rhombohedral Cu₃TeS₃Cl (R3m, #160), +0.5% biaxial strain parallel to (112̄0) / PBE / strain energy per atom: 0.309 meV/atom / mean in-plane stress σ_∥ (positive = tensile): 0.478 GPa
rhombohedral ordered ZnS₀.₂Te₀.₈ (R3m, #160), -1.2% biaxial strain parallel to (0001) / PET-OMat-S (machine-learned potential) / strain energy per atom: 2.444 meV/atom / mean in-plane stress σ_∥ (positive = tensile): -1.210 GPa
orthorhombic ReMoS₂Te₂ (Imm2, #44), +2% (001) biaxial strain, out-of-plane dimension fixed / PBEsol / strain energy per atom: 7.537 meV/atom / mean in-plane stress σ_∥ (positive = tensile): 2.742 GPa
4H-silicon carbide, -2.4% (0001) biaxial strain, out-of-plane dimension fixed / GFN1-xTB (tight binding) / strain energy per atom: 22.34 meV/atom / mean in-plane stress σ_∥ (positive = tensile): -13.87 GPa
tetragonal lead titanate (P4mm, #99), -2.4% biaxial strain parallel to (001) / PBE (remark: doubtful: it relaxed to a cell whose proportions differ from the given one's by over 8%) / strain energy per atom: 8.831 meV/atom / mean in-plane stress σ_∥ (positive = tensile): -4.255 GPa
rhombohedral FePt (R3̄m, #166), -1% biaxial strain parallel to (0001) / r2SCAN (remark: not the ground state; doubtful: it includes the strain energy of another functional's geometry) / strain energy per atom: 18.36 meV/atom
HfTi3O8 (Cmmm), +1.5% biaxial strain in the (010) plane / CHGNet 0.3.0 (machine-learned potential) / strain energy per atom: 8.130 meV/atom / mean in-plane stress σ_∥ (positive = tensile): 7.514 GPa
Ru2Rh3Co3 (P3m1), +2% biaxial strain in the (0001) plane / PBEsol (remark: doubtful) / strain energy per atom: 16.55 meV/atom
rhombohedral AlGaPAs (R3m, #160), +0.5% biaxial strain parallel to (112̄0) / PBEsol / strain energy per atom: 0.514 meV/atom / mean in-plane stress σ_∥ (positive = tensile): 0.828 GPa
orthorhombic SnSr₂S₄ (Ama2, #40), -2.4% biaxial strain parallel to (010) / MACE-MPA-0 (machine-learned potential) / strain energy per atom: 7.878 meV/atom / mean in-plane stress σ_∥ (positive = tensile): -1.983 GPa
tetragonal Cu₃AgCo (I4mm, #107), +1.6% (001) biaxial strain, out-of-plane dimension fixed / PET-OMat-S (machine-learned potential) / strain energy per atom: 5.706 meV/atom / mean in-plane stress σ_∥ (positive = tensile): 4.256 GPa
hexagonal PdCo (P6̄m2, #187), under uniaxial strain of +2.4% in the [112̄0] direction, other dimensions fixed / PBEsol (remark: doubtful) / strain energy per atom: 6.941 meV/atom
trigonal Zr₂HfPb₃O₉ (P3m1, #156), +3% biaxial strain parallel to (0001) / PBEsol / strain energy per atom: 20.52 meV/atom / mean in-plane stress σ_∥ (positive = tensile): 7.699 GPa
Ti2AgCu (P4mm), -0.75% biaxial strain in the (001) plane / PET-OMat-S (machine-learned potential) / strain energy per atom: 0.636 meV/atom / mean in-plane stress σ_∥ (positive = tensile): -0.841 GPa
orthorhombic hafnium silicate (Cmmm, #65), +2.4% (001) biaxial strain, out-of-plane dimension fixed / PET-MAD-S 1.6 (machine-learned potential) / strain energy per atom: 20.06 meV/atom / mean in-plane stress σ_∥ (positive = tensile): 12.38 GPa
PdPtCo2O4 (C2/m), +2% biaxial strain in the (010) plane / SevenNet-l3i5 (machine-learned potential) / strain energy per atom: 4.838 meV/atom / mean in-plane stress σ_∥ (positive = tensile): 0.865 GPa